We ran r²SCAN+rVV10 on rev-vdW-DF2 geometries on an ordered monolayer of the phosphonic acid C2H7O3P (R-PO(OH)2 → RPO3H* + H*, R = ethyl, H* on a surface anion) on clean rutile SnO$_2$(110) (2.33 molecules per nm², 1 per cell) (remark: not checked against measurements; sensitive to the slab's thickness; protons moved, so the layer isn't quite the equation's product) and found that its ΔE$_{rxn}$ per molecule (vs uncoated surface + gas, negative if favourable) is -4.42 eV.

When dissociation of the allyl ligand from Ru(allyl)Br(CO) in the gas phase, yielding RuBr(CO) + allyl is calculated with CCSD(T)//ωB97X-D3(BJ) (remark: not checked against measurements; a large triples correction; a ground state's spin is unsure), the bond dissociation energy D_0 is 3.50 eV.

When the silver interstitial (Ag$_{\mathrm{i}}$) in GaN (charge +2, spin 1/2, about Cs symmetry, nucleus: Ga with 4 N at 1.94 to 1.96 Å, 2.68 Å from the atom with the most spin) is calculated with DFT-HSE06, the ⁶⁹Ga nuclear quadrupole coupling eQV_zz/h is -3.14 MHz, the quadrupolar asymmetry parameter η$_Q$ is 0.19, the net spin within the atom's Voronoi cell is -0.003 electrons, the s-orbital spin population in the atom's PAW sphere is -0.001 electrons, the p-orbital spin population in the atom's PAW sphere is -0.004 electrons and the d-projected spin magnetization within the atom's PAW sphere is 0.001 electrons.

We ran rev-vdW-DF2 on the reaction Ru(Me-amd)2(CO)2* → Ru(Me-amd)(CO)2* + Me-amd* on Al-terminated RuAl(100) precovered with 1.9 Me-amd per nm² (1.61 nm² cell, Me-amd: N,N'-dimethylacetamidinate) (remark: this method missed its lab check on clean surfaces' barriers; any barrier to entering the layer is left out; DFT didn't follow the whole path) and found that its transition-state energy referenced to the vapor-phase reactant is -1.27 eV.